According to r2SCAN, a Ga atom (bonded to 5 O; 3.08 Å from the defect) at an O vacancy (charge 0; the missing O was bonded to 3 In and 1 Zn; nearest metals In at 1.4 Å, In at 2.0 Å, In at 2.7 Å, Zn at 2.7 Å and Ga at 3.1 Å) in a-InGaZnO4 obtained at a quenching rate of 3 K ps⁻¹ (remark: such values missed their lab check; a learned potential made the glass; it may ionize in a larger cell) has a C_Q(⁷¹Ga) of 21.1 MHz and an asymmetry parameter of the nuclear quadrupole interaction of 0.21.
At the HSE06 on r2SCAN geometries level, a Ga atom (bonded to 4 O; 2.43 Å from the defect) at interstitial H (charge +1; as a hydroxyl; nearest metals Zn at 2.4 Å, Ga at 2.4 Å, In at 2.7 Å, Zn at 3.1 Å and In at 3.1 Å) in a-InGaZnO (In:Ga:Zn = 1:3:2) (remark: such values missed their lab check; a learned potential made the glass) shows a C_Q(⁷¹Ga) of -16.5 MHz.
According to r2SCAN, a Ga atom (bonded to 5 O; 3.97 Å from the defect) at interstitial H (charge -1; as H on metal; nearest metals In at 1.8 Å, In at 2.2 Å, Ga at 2.9 Å, In at 3.0 Å and Zn at 3.7 Å) in a-InGaZnO (In:Ga:Zn = 3:1:1) (remark: such values missed their lab check; a learned potential made the glass; usually not the lowest form at this charge; includes a lasting rearrangement of the glass) has a C_Q(⁷¹Ga) of 15.7 MHz and an asymmetry parameter of the nuclear quadrupole interaction of 0.54.
According to LAK on r2SCAN geometries, a Ga atom (bonded to 4 O; 3.68 Å from the defect) at an O vacancy holding one H (charge -1; as H on metal; the missing O was bonded to 3 In; nearest metals In at 1.4 Å, In at 2.1 Å, In at 2.3 Å, Zn at 2.9 Å and Zn at 3.3 Å) in a-InGaZnO (In:Ga:Zn = 4:2:3) (remark: such values missed their lab check; a learned potential made the glass; it may ionize in a larger cell; metals trap two of the electrons, and in HSE06 such forms are almost never as stable as charge +1; the sign means little, as η is near 1) has a C_Q(⁷¹Ga) of 15.9 MHz.
According to r2SCAN, a Ga atom (bonded to 5 O; 2.92 Å from the defect) at interstitial H (charge -1; as H on metal; nearest metals Ga at 1.5 Å, Ga at 2.7 Å, Ga at 2.9 Å, Ga at 3.1 Å and Ga at 3.4 Å) in non-crystalline Ga2O3 (remark: such values missed their lab check; a learned potential made the glass; usually not the lowest form at this charge) has a C_Q(⁷¹Ga) of 22.3 MHz and an asymmetry parameter of the nuclear quadrupole interaction of 0.37.
According to r2SCAN, a Ga atom (bonded to 4 O; 3.95 Å from the defect) at an O vacancy holding one H (charge -1; as H on metal; the missing O was bonded to 3 Ga; nearest metals In at 1.6 Å, Zn at 1.7 Å, In at 2.6 Å, Ga at 2.7 Å and Zn at 3.9 Å) in a-InGaZnO (In:Ga:Zn = 1:2:1) (remark: such values missed their lab check; a learned potential made the glass; metals trap two of the electrons, and in HSE06 such forms are almost never as stable as charge +1) has a C_Q(⁷¹Ga) of -8.4 MHz and an asymmetry parameter of the nuclear quadrupole interaction of 0.24.
At the HSE06 on r2SCAN geometries level, a Ga atom (neighbours O at 1.86, 1.88, 1.89, 2.02 and 2.08 Å; nearest metal Ga at 3.03 Å; 2.83 Å from the defect) at interstitial H (charge +1; as a hydroxyl; nearest metals Ga at 2.5 Å, In at 2.7 Å, Ga at 2.8 Å, Zn at 2.8 Å and In at 2.9 Å) in amorphous In-Ga-Zn oxide (In:Ga:Zn = 2:2:1) (remark: such values missed their lab check; a learned potential made the glass) shows a C_Q(⁷¹Ga) of -20.2 MHz and an asymmetry parameter of the nuclear quadrupole interaction of 0.86.
At the LAK on r2SCAN geometries level, a Ga atom (bonded to 4 O at 1.84 to 1.87 Å) (the lower in coupling of 2 such) in amorphous Ga-Zn oxide (Ga:Zn = 5:1) (defect-free, quenched sample 2) (remark: such values missed their lab check; a learned potential made the glass; the sign means little, as η is near 1) shows a C_Q(⁷¹Ga) of 11.2 MHz.
At the r2SCAN level, a Ga atom (bonded to 4 O at 1.82 to 1.90 Å) in a-InGaZnO (In:Ga:Zn = 2:1:1) (defect-free, quenched sample 5) (remark: such values missed their lab check; a learned potential made the glass) shows a C_Q(⁷¹Ga) of 19.8 MHz and an asymmetry parameter of the nuclear quadrupole interaction of 0.17.
According to r2SCAN, a Ga atom (bonded to 4 O and 1 H; to 5 O without the defect; 1.91 Å from the defect) at an O vacancy holding two H (charge 0; as two H on metals; the missing O was bonded to 4 Ga; nearest metals Ga at 1.6 Å, Ga at 2.1 Å, Ga at 2.3 Å, Ga at 2.3 Å and Ga at 3.2 Å) in In-Ga-O in the amorphous phase (In:Ga at. ratio 1:2) (remark: such values missed their lab check; a learned potential made the glass) has a C_Q(⁷¹Ga) of 15.4 MHz and an asymmetry parameter of the nuclear quadrupole interaction of 0.33.
At the LAK on r2SCAN geometries level, a Ga atom (bonded to 4 O; 2.68 Å from the defect) at an O vacancy holding one H (charge +1; as H on metal; the missing O was bonded to 1 In and 2 Ga; nearest metals Zn at 2.0 Å, In at 2.3 Å, Ga at 2.7 Å, Ga at 3.1 Å and Ga at 3.4 Å) in a-InGaZnO (In:Ga:Zn = 1:4:1) (remark: such values missed their lab check; a learned potential made the glass; includes a lasting rearrangement of the glass) shows a C_Q(⁷¹Ga) of 19.0 MHz.
According to HSE06 on r2SCAN geometries, a Ga atom (bonded to 4 O; 3.96 Å from the defect) at interstitial H (charge +1; as a hydroxyl; nearest metals Ga at 2.4 Å, Zn at 2.5 Å, Ga at 2.7 Å, Ga at 2.8 Å and Zn at 2.8 Å) in amorphous Ga-Zn oxide (Ga:Zn = 2:1) (remark: such values missed their lab check; a learned potential made the glass) has a C_Q(⁷¹Ga) of -8.7 MHz.
At the LAK on r2SCAN geometries level, a Ga atom (bonded to 4 O; 3.65 Å from the defect) at interstitial H (charge +1; as a hydroxyl; nearest metals Zn at 2.5 Å, Zn at 2.5 Å, In at 2.7 Å, Ga at 2.9 Å and Zn at 3.0 Å) in amorphous In-Ga-Zn oxide (In:Ga:Zn = 1:3:6) (remark: such values missed their lab check; a learned potential made the glass; the structure isn't a minimum in HSE06) shows a C_Q(⁷¹Ga) of 16.9 MHz.